According to HSE06, Lu2Cu2SrPbS6 [Amm2] (on the lattice of Lu2Cu2SrPbSe6) has a calculated electronic band gap of 2.53 eV.
According to HLE16, C2N2Te [Cmce, no. 64] (under 3 GPa) has a calculated electronic band gap of 2.89 eV.